Computed values

When Al3P2As (P3m1) (at 4 GPa) is calculated with PBEsol, the calculated electronic band gap is 1.11 eV.
When TiCrAs (P-62m, #189) is calculated with r2SCAN, the calculated electronic band gap is 0.00 eV.
We ran HSE06+D3 on C$_{22}$H$_{18}$B$_{2}$ (P2$_{1}$/c, #14) and found that its calculated electronic band gap is 2.95 eV.
We ran DD-PBE0 on xenotime-type lutetium orthophosphate and found that its calculated electronic band gap is 9.24 eV. Measurements on it find a band gap of 8.27 eV (approximate).
When AlB2-type chromium diboride (uniaxial strain ε = -0.5% along [0001]) is calculated with rVV10, the calculated electronic band gap is 0.00 eV. In the lab, unstrained CrB2 (P6/mmm) shows a band gap of 0 eV (a metal, no gap).
When ordered In$_{0.6}$Al$_{0.4}$Sb (R3m, #160) is calculated with M08-SO, the calculated electronic band gap is 2.06 eV.
When Cd2Zn2Se3Te (P3m1) is calculated with PBE0, the calculated electronic band gap is 1.40 eV.
When Nb$_{10}$Pb$_{7}$ (P-31m, #162) is calculated with HISS, the calculated electronic band gap is 0.00 eV.
We ran LDA on a sheet of SnZrS2Se2 (on the lattice of SnGeS2Se2) and found that its calculated electronic band gap is 0.00 eV.
When SrV$_{2}$O$_{5}$ (Pmmn, #59) is calculated with r2SCAN, the calculated electronic band gap is 1.16 eV.
When RbNa$_{2}$Au$_{3}$BiSb (R3m, #160) is calculated with r2SCAN, the calculated electronic band gap is 0.41 eV.
We ran SCAN+rVV10 on Ta$_{3}$B$_{4}$ (Immm, #71) (biaxially strained by +2.4% in the (001) plane, cell otherwise fixed) and found that its calculated electronic band gap is 0.00 eV.